Calculated properties

hexagonal InNTi2 [P63/mmc, no. 194], neutral antisite In on the Ti sublattice, 32-atom cell by DFT (PBE) -> density of electronic states g(E) within roughly 0.4 eV on either side of the Fermi level 0.483 states/eV per atom
wurtzite aluminium arsenide [P63mc, no. 186], substitutional Si on the Al site, 12.5% Si by DFT (PBE) -> lattice parameter a 4.062 Å, c-axis lattice parameter 6.590 Å, average distance from the impurity site to the 4 nearest atoms 2.475 Å, change in average atomic volume -0.229 %
tetragonal AlGaN2 [P4/mmm, no. 123] by PET-MAD-S 1.6 (machine-learned potential) -> formation energy per atom -0.82 eV atom⁻¹
monoclinic InN4Sc2Y [P2/m, no. 10] by r2SCAN meta-GGA -> formation energy per atom -1.56 eV atom⁻¹